First-principles data

crystal	symmetry	case	functional	remark	interatomic distance d_Si–O from the defect Si, averaged over 4 adjacent O atoms [Å]
HfZrO4	Pc	Sc on Hf's site next to Si on Hf's site, polar orthorhombic phase, Hf and Zr in alternate (001) planes, charge -1, C1 symmetry	HSE06 at r²SCAN's lattice	the structure may be metastable in r2SCAN	1.666
ferroelectric orthorhombic hafnium oxide	-	Si dopant on a Hf site adjacent to an Al dopant on a Hf site, charge -1, C1 symmetry	HSE06 at r²SCAN's lattice	-	1.656
β-gallium oxide	C2/m, #12	Ti dopant on a Ga site adjacent to a Si dopant on a Ga site, charge +1, at a 4-fold site of Ga and a 6-fold site of Ga, Cs symmetry	HSE06 at r²SCAN's lattice	-	1.647
monoclinic ZrO2	P21/c	Si on Zr's site next to Sr on Zr's site, charge -2, C1 symmetry	RPBE at r²SCAN's lattice	the structure may be metastable in r2SCAN	1.656